Computed values

Formula, Space group, Case, Theory, Remark, "Relaxed ΔW_sep per F atom (bulk-to-surface E_seg, negative if embrittling) [eV]", "Change in relaxed work of separation ΔW_sep/W_sep,0 relative to the pure crystal [%]", Ideal work of separation to form two relaxed surfaces [J/m^2]
Si, Fd-3m, "(111) cleavage through a layer of interstitial F, fluorine sheet concentration 1.95/nm², equivalent to 1 in every 4 primitive planar cells, neutral supercell, split at an interlayer distance of 2.36 Å", r²SCAN, "not checked against measurements; may depend on the slab's thickness; less certain, as the guest may lift the face's reconstruction", -3.04, -31.4, 2.08